## PZT 50/50 (Pb₂ZrTiO₆) (#225)
r²SCAN results
remark: doubtful
mean electron effective mass: 0.78 electron masses

## Rh₂In₂Sn (#164)
rev-vdW-DF2 results
volume: 19.3 Å³ per atom

## GaAlAs₂ (#8)
MACE-MPA-0 (machine-learned potential) results
volume: 23.6 Å³ per atom

## C₄H₁₀O (#1)
optB88-vdW results
computed smallest direct gap: 5.923 eV

## Fe7Ga (I4/mmm)
HSEsol results
density of states within about 0.2 eV of the Fermi level: 0.384 states/eV per atom
spin polarisation near the Fermi level: -41.36 %
largest spin moment on one atom: 3.061 μB

## RbLiWO4 (P63)
PET-OMat-S (machine-learned potential) results
remark: without LO-TO splitting
highest zone-center phonon frequency: 902 cm⁻¹

## Nb₃PtS₈ (#164)
r2SCAN+D3(BJ) results
formation energy: -1.05 eV per atom

## C₆H₁₆I₂N₂Pd (#15), at p = 4 GPa
r2SCAN+rVV10 results
remark: doubtful
hole mass (harmonic mean over directions): 1.570 m_e

## Cs2NiGe2O6 (C2221)
PBE+U results
formation energy: -1.95 eV per atom

## Li₂BaNb₂O₇ (#139), in the Li₂SrNb₂O₇ lattice
GGA-PBEsol results
mean electron effective mass: 0.40 electron masses

## Hf₆P₃Se₄S₂ (#12)
r2SCAN+D3(BJ) results
formation energy: -1.57 eV per atom

## C₂₀H₁₆Br₄InS₈Se₈ (#2), at p = 1 GPa
r2SCAN+D4 results
density of states within about 0.4 eV of the Fermi level: 0.065 states/eV per atom